{"formula": "amorphous AlOF model", "case": "reaction Al* + 3 F* + 3 H(Me2amd)(g) → Al vacancy + Al(Me2amd)3(g) + 3 HF(g) (Me2amd = N,N'-dimethylacetamidinate) at a top Al atom (originally bonded to 4 F and 2 O), reconstructed surface, 1.39 nm² cell", "xc": "rev-vdW-DF2//r²SCAN+rVV10", "remark": "r2SCAN+rVV10 missed its lab check on which materials etch; one site of one small amorphous model", "total reaction energy per atom removed [eV]": 5.59}
{"formula": "bulk ZrF4", "sg": "C2/c", "case": "etch reaction ZrF4(s) + 2 CH3OH(g) → ZrF2(OCH3)2(g) + 2 HF(g)", "xc": "ωB97M-V//r²SCAN+rVV10", "remark": "only r2SCAN+rVV10 has a lab check's verdict", "total reaction energy per atom removed [eV]": 3.41}